Computed values

Task: estimate the r²SCAN+U shifted to the HSE06 gap result for FePbTlF6 (P3, #143).
Answer: refractive index extrapolated to infinite wavelength 1.77, optical dielectric constant 3.14, 589 nm refractive index 1.81, birefringence Δn at long wavelengths 0.039, Δn at 589 nm 0.042 and Abbe's number 29

Q: What does r²SCAN shifted to the HSE06 gap+SOC give for SnPbRb2Cl6 (P21/c, #14)?
A: The refractive index extrapolated to infinite wavelength is 1.99, the optical dielectric constant is 3.96, the 589 nm refractive index is 2.19, the birefringence Δn at long wavelengths is 0.029, the Δn at 589 nm is 0.029 and the lowest photon energy with direct absorption coefficient α_dir ≥ 1 μm⁻¹ is 2.17 eV.

Task: estimate the r²SCAN+rVV10 shifted to the HSE06 gap result for BiTl5S4 (C2/m, #12).
Answer: refractive index extrapolated to infinite wavelength 3.41, optical dielectric constant 11.7, 589 nm refractive index 4.33, birefringence Δn at long wavelengths 0.049, Δn at 589 nm 0.304 and lowest photon energy with direct absorption coefficient α_dir ≥ 1 μm⁻¹ 1.39 eV

Task: estimate the r²SCAN+U shifted to the HSE06 gap result for ReCoO4 (Cmmm, #65).
Answer: refractive index extrapolated to infinite wavelength 2.71, optical dielectric constant 7.33, 589 nm refractive index 3.09, birefringence Δn at long wavelengths 0.747, Δn at 589 nm 0.999 and lowest photon energy with direct absorption coefficient α_dir ≥ 1 μm⁻¹ 2.29 eV

Task: estimate the r²SCAN+rVV10 shifted to the HSE06 gap result for CrCsP2Se5S2 (C2, #5).
Answer: refractive index extrapolated to infinite wavelength 2.43, optical dielectric constant 5.92, 589 nm refractive index 2.65, birefringence Δn at long wavelengths 0.243, Δn at 589 nm 0.361 and lowest photon energy with direct absorption coefficient α_dir ≥ 1 μm⁻¹ 2.67 eV

Q: What does r²SCAN+rVV10 shifted to the HSE06 gap give for Li2SnGeSe4 (Cm)?
A: The refractive index extrapolated to infinite wavelength is 2.79, the optical dielectric constant is 7.78, the 589 nm refractive index is 3.32, the birefringence Δn at long wavelengths is 0.295, the Δn at 589 nm is 0.751 and the lowest photon energy with direct absorption coefficient α_dir ≥ 1 μm⁻¹ is 2.27 eV.

Task: estimate the r²SCAN+rVV10 shifted to the HSE06 gap result for UBa2Na3S6 (C2/m, #12).
Answer: refractive index extrapolated to infinite wavelength 2.13, optical dielectric constant 4.52, 589 nm refractive index 2.23, birefringence Δn at long wavelengths 0.065, Δn at 589 nm 0.073 and Abbe's number 13

Task: estimate the r²SCAN+U shifted to the HSE06 gap result for Ge2VO6 (C2/c).
Answer: refractive index extrapolated to infinite wavelength 1.91, optical dielectric constant 3.65, 589 nm refractive index 1.97, birefringence Δn at long wavelengths 0.093, Δn at 589 nm 0.099 and Abbe's number 14